Simulation summary

AlH2(iPr-amd) adsorbed on Al-terminated Ni2Al3(10-11) (iPr-amd: N,N'-diisopropylacetamidinate) was studied in r2SCAN+rVV10//rev-vdW-DF2 (remark: the same calculation in rev-vdW-DF2 missed its lab check on binding energies), where its harmonic free energy of adsorption at 10 Pa (200 °C) equals -0.67 eV, its harmonic free energy of adsorption at 10 Pa (300 °C) equals -0.32 eV and its harmonic free energy of adsorption at 10 Pa (400 °C) equals 0.02 eV.

Within r2SCAN+rVV10//rev-vdW-DF2, the reaction (CH3)3CNH2* → CH3C(CH2)(CH3)NH2* + H* on Ir(111) precovered with 1.9 (Cp) per nm² (1.61 nm² cell) (remark: the same calculation in rev-vdW-DF2 missed its lab check on clean surfaces' barriers; the layer has a lower arrangement that the search missed; any barrier to entering the layer is left out) is found to have an energy of the transition state relative to the gas-phase reactant of -0.76 eV.